First-principles data

We ran DFT-PBE on InAu7O4 (space group C2/m) (+2% biaxial strain in the (100) plane) (remark: doubtful) and found that its unit-cell edge length a is 6.979 Å, its mean nearest-neighbour distance is 2.112 Å, its shortest O–neighbor distance in the first coordination shell is 2.065 Å and its distance from O to its farthest first-shell neighbor is 2.119 Å. We ran DFT-PBEsol on InAl<sub>4</sub>P<sub>5</sub> (space group R3m) (uniaxially strained by +1% along [0001]) and found that its unit-cell edge length a is 3.916 Å, its cell parameter along the c axis is 48.59 Å, its ρ<sub>calc</sub> is 2.915 g/cm3, its mean nearest-neighbour distance is 2.389 Å, its shortest In–neighbor distance in the first coordination shell is 2.479 Å and its distance from In to its farthest first-shell neighbor is 2.551 Å. When MoCoSi (space group F-43m) is calculated with DFT-PBE, the unit-cell edge length a is 5.546 Å, the ρ<sub>calc</sub> is 7.124 g/cm3 and the mean nearest-neighbour distance is 2.402 Å. We ran DFT-PBEsol on SnSi<sub>3</sub>C<sub>4</sub> (space group P-43m) (under 8 GPa pressure) and found that its unit-cell edge length a is 4.466 Å, its ρ<sub>calc</sub> is 4.678 g/cm3, its mean nearest-neighbour distance is 1.914 Å, its shortest Si–neighbor distance in the first coordination shell is 1.890 Å, its distance from Si to its farthest first-shell neighbor is 1.890 Å and its relative volume change is -3.703 %.